With r²SCAN, we obtain for a dilute Pd solute in Co2FeSi in Fm-3m (remark: it replaces Si) a solution energy at the solubility limit of 0.95 eV, a solute relaxation volume of 1.2 Å³ per solute atom and a solute magnetic moment of 0.1 μB.

With r²SCAN, we obtain for dilute calcium on the vanadium site (Ca_V) in rock-salt vanadium nitride in Fm-3m, cubic a solution energy at the solubility limit of 1.62 eV and a solute relaxation volume of 7.7 Å³ per solute atom.

With r²SCAN, we obtain for V at infinite dilution in hexagonal Laves phase TaFe2 (remark: it replaces Fe) a solution energy at the solubility limit of 0.06 eV, a solute relaxation volume of 1.8 Å³ per solute atom and a solute magnetic moment of -0.7 μB.

Calculations on a dilute P solute in LaFe9Si4 in I4/mcm with r²SCAN (remark: it replaces Si) yield a solution energy at the solubility limit of 1.52 eV and a solute relaxation volume of -0.2 Å³ per solute atom.

Calculations on a dilute Nb solute in EuOI in P4/nmm with r2SCAN+rVV10 (remark: it replaces Eu) yield a solution energy at the solubility limit of -0.77 eV and a solute relaxation volume of 0.1 Å³ per solute atom.

With r²SCAN, we obtain for Al at infinite dilution in lambda-WFe2 (remark: it replaces Fe) a solution energy at the solubility limit of -0.12 eV and a solute relaxation volume of -0.3 Å³ per solute atom.

With r²SCAN, we obtain for a dilute Ir solute in MnP-type NiSi in Pnma (remark: it replaces Ni) a solution energy at the solubility limit of 0.09 eV and a solute relaxation volume of 5.5 Å³ per solute atom.

Calculations on dilute boron on the sulfur site (BS) in copper germanium sulfide in Imm2, orthorhombic with r²SCAN yield a solution energy at the solubility limit of 2.25 eV and a solute relaxation volume of -12.1 Å³ per solute atom.